{"compound": "amorphous mixed oxide of indium, gallium and zinc in the atomic proportions 1:2:1", "system": "O atom (bonded to 1 In, 1 Ga and 1 Zn; 2.58 Å from the defect) at an O vacancy (charge 0; the missing O was bonded to 1 In and 2 Ga; nearest metals In at 1.6 Å, Ga at 1.7 Å, Ga at 2.9 Å, In at 3.1 Å and Zn at 3.4 Å)", "method": "DFT (r2SCAN)", "remark": "not checked against measurements; a learned potential made the glass; includes a lasting rearrangement of the glass; with the core hole its sign may differ", "O 1s binding energy shift in the initial-state approximation, relative to the O mean in the pristine film [eV]": -0.12, "initial-state ΔBE(O 1s) vs. the same atom without the defect [eV]": 0.16}
{"compound": "amorphous InGaZnO4", "system": "O atom (bonded to 3 In; 2.99 Å from the defect) at an O vacancy holding one H (charge -1; as H on metal; the missing O was bonded to 1 In, 1 Ga and 2 Zn; nearest metals Ga at 1.7 Å, Zn at 2.0 Å, Zn at 2.4 Å, In at 3.1 Å and Ga at 3.2 Å)", "method": "DFT (r2SCAN)", "remark": "not checked against measurements; a learned potential made the glass; it may ionize in a larger cell; metals trap two of the electrons, and in HSE06 such forms are almost never as stable as charge +1; without the cell's charged background, about 0.2 eV higher per unit of positive charge; with the core hole its sign may differ", "O 1s binding energy shift in the initial-state approximation, relative to the O mean in the pristine film [eV]": -0.57, "initial-state ΔBE(O 1s) vs. the same atom without the defect [eV]": -0.29}